We ran rMS-RPBEl on MgPtSn (#216) and found that its near-Fermi-level density of states (DOS, window half-width ≈ 0.4 eV) is 0.424 states/eV per atom. When TaWS3Se (P1) is calculated with SOGGA, the near-Fermi-level density of states (DOS, window half-width ≈ 0.4 eV) is 0.457 states/eV per atom. When a B substitutional on C in Sr₂IrAuC (#123) (1 in 6) is calculated with HSE06 hybrid DFT, the near-Fermi-level density of states (DOS, window half-width ≈ 0.4 eV) is 0.282 states/eV per atom. We ran DFT (PBEsol) on a neutral vacancy on the Fe sublattice in VMnFeCo (#216) (32-atom cell) (remark: doubtful) and found that its near-Fermi-level density of states (DOS, window half-width ≈ 0.4 eV) is 0.828 states/eV per atom, its spin polarization around the Fermi energy is -9.43 %, its net spin magnetisation per cell is 34.72 μ_B and its largest local spin magnetic moment μ_spin is 2.130 μ_B.